DFT results

Q: What does MACE-MPA-0 (machine-learned potential) give for SnTi2PbO6 (space group Fm-3m, #225)?
A: The volume is 12.4 Å³/atom.